Simulation summary

gaseous Ag(PMe3), name: (trimethylphosphine)silver
functional: PBE0-D3(BJ)//ωB97X-D3(BJ)
remark: not checked against measurements
VIE: 5.18 eV
ionization energy (adiabatic): 5.10 eV
vertical first electron affinity: 0.04 eV
adiabatic electron affinity for forming the anion as weakly bound fragments: 0.87 eV
anion VDE (anion is a weakly bound complex of fragments): 1.31 eV

gaseous SnCl3, name: tin trichloride
functional: CCSD(T)//ωB97X-D3(BJ)
remark: not checked against measurements
VIE: 9.58 eV
ionization energy (adiabatic): 8.64 eV
vertical first electron affinity: 3.38 eV
AEA: 4.13 eV
first VDE of the corresponding monoanion: 4.64 eV

gaseous MgCl(NEt2), name: chloro(diethylamido)magnesium
functional: B2GP-PLYP-D3(BJ)//ωB97X-D3(BJ)
remark: not checked against measurements
VIE: 7.67 eV
ionization energy (adiabatic): 7.41 eV
AEA: 0.55 eV
first VDE of the corresponding monoanion: 1.50 eV

gaseous AlCl2(dmp), name: dichloro(3-dimethylaminopropyl)aluminium
functional: ωB97M-V//ωB97X-D3(BJ)
remark: not checked against measurements
VIE: 9.51 eV
ionization energy (adiabatic): 8.39 eV

gaseous Zn(OAc)2, name: bis(acetato)zinc
functional: PBE0-D3(BJ)//ωB97X-D3(BJ)
remark: not checked against measurements
VIE: 10.19 eV
IP_ad (cation rearranges during geometry optimization): 9.74 eV
AEA: 0.48 eV
first VDE of the corresponding monoanion: 2.08 eV

gaseous Co(NH2), name: amidocobalt
functional: CCSD(T)//ωB97X-D3(BJ)
remark: not checked against measurements
VIE: 7.40 eV
ionization energy (adiabatic): 7.25 eV
vertical first electron affinity: 1.02 eV
AEA: 1.06 eV
first VDE of the corresponding monoanion: 1.08 eV

gaseous GaF3(SMe2), name: (dimethyl sulfide)trifluorogallium
functional: ωB97M-V//ωB97X-D3(BJ)
remark: not checked against measurements
VIE: 11.07 eV
first adiabatic ionization energy (cation fragmented but still loosely held together): 9.56 eV
adiabatic electron affinity for forming the anion as weakly bound fragments: 1.12 eV

gaseous ZnCl(iPr-amd), name: chloro(N,N'-diisopropylacetamidinato)zinc
functional: r2SCAN-D4//ωB97X-D3(BJ)
remark: not checked against measurements
VIE: 7.58 eV
ionization energy (adiabatic): 7.37 eV
AEA: 0.28 eV
first VDE of the corresponding monoanion: 1.53 eV

gaseous TiCl2(NH2), name: amidodichlorotitanium
functional: CCSD(T)//ωB97X-D3(BJ)
remark: not checked against measurements; a large triples correction
VIE: 8.17 eV

gaseous IrF3Cl, name: chlorotrifluoroiridium
functional: r2SCAN-D4//ωB97X-D3(BJ)
remark: not checked against measurements
VIE: 11.47 eV
vertical first electron affinity: 3.67 eV
AEA: 3.91 eV
first VDE of the corresponding monoanion: 4.11 eV

gaseous RuH2(CO)2, name: dicarbonyldihydridoruthenium
functional: PBE0-D3(BJ)//ωB97X-D3(BJ)
remark: not checked against measurements
VIE: 8.70 eV
IP_ad (cation rearranges during geometry optimization): 8.16 eV
vertical first electron affinity: 0.91 eV
AEA: 1.50 eV
first VDE of the corresponding monoanion: 3.50 eV

gaseous CrBr2, name: chromium dibromide
functional: r2SCAN-D4//ωB97X-D3(BJ)
remark: not checked against measurements
VIE: 9.08 eV
ionization energy (adiabatic): 9.01 eV
vertical first electron affinity: 2.41 eV
AEA: 2.72 eV

gaseous Ti(GeH3)Cl3, name: trichloro(germyl)titanium
functional: PBE0-D3(BJ)//ωB97X-D3(BJ)
remark: not checked against measurements
VIE: 9.48 eV
IP_ad (cation rearranges during geometry optimization): 8.03 eV
vertical first electron affinity: 2.18 eV
AEA: 2.76 eV
first VDE of the corresponding monoanion: 3.13 eV

gaseous CrF4, name: chromium tetrafluoride
functional: PBE0-D3(BJ)//ωB97X-D3(BJ)
remark: not checked against measurements
VIE: 12.42 eV
ionization energy (adiabatic): 12.03 eV
vertical first electron affinity: 2.00 eV
AEA: 3.23 eV
first VDE of the corresponding monoanion: 4.42 eV

gaseous WF5(OiPr), name: pentafluoro(isopropoxo)tungsten
functional: PBE0-D3(BJ)//ωB97X-D3(BJ)
remark: not checked against measurements
VIE: 11.73 eV
vertical first electron affinity: 1.75 eV
AEA: 2.26 eV
first VDE of the corresponding monoanion: 2.90 eV

gaseous Ir(NH2)2, name: diamidoiridium
functional: CCSD(T)//ωB97X-D3(BJ)
remark: not checked against measurements
VIE: 8.07 eV
vertical first electron affinity: 1.19 eV